Computed values

Q: What does HSE06 give for Rh₄Cu₂In₂BC (I4/mmm)?
A: The volume is 13.3 Å³/atom.

Task: estimate the LDA result for CsCuIrCl₆ (P312) (remark: doubtful: it includes the strain energy of another functional's geometry).
Answer: formation energy -1.03 eV/atom

Q: What does r²SCAN give for V₃Pd₂Pt (P4/mmm) (+2.4% uniaxial strain along [110])?
A: The volume is 14.0 Å³/atom.

Task: estimate the MACE-MPA-0 (machine-learned potential) result for GeTe3 (P4/mmm).
Answer: bulk modulus 45 GPa

Task: estimate the r²SCAN+D3(BJ) result for LaZnAl₂Si (I4mm) (remark: doubtful: it includes the strain energy of another functional's geometry).
Answer: formation energy -0.49 eV/atom

Task: estimate the GGA-PBEsol result for Y₄Ag₃Cd (P4/mmm).
Answer: density of states within about 0.2 eV of the Fermi level 0.781 states/eV per atom

Task: estimate the MS0 result for CeBr₃ (P6₃/m).
Answer: magnetic moment 0.25 μB/atom

Task: estimate the BEEF-vdW result for Nb2Ni2In (P4/mbm).
Answer: volume 15.9 Å³/atom

Q: What does vdW-DF give for Ta₂CrOs (P4/mmm)?
A: The volume is 15.9 Å³/atom.

Task: estimate the HSE06+D3 result for C₇H₆FN₃O₄S₂ (P1) (+2.4% biaxial strain in the (001) plane).
Answer: theoretical band gap 4.69 eV

Q: What does r²SCAN+D3(BJ) give for GaCl₃ (P-1) (at 2 GPa)?
A: The onset of strong absorption (10 per μm) is 5.210 eV, the reflectance at 589 nm is 9.788 %, the refractive index at 589 nm is 1.911, the extinction coefficient at 589 nm is 0.000, the refractive index at 193 nm is 2.264 and the extinction coefficient at 193 nm is 0.494.

Q: What does AM05 give for Cu₄Cl₂IBr (I-4)?
A: The hole mass (harmonic mean over directions) is 0.616 m_e.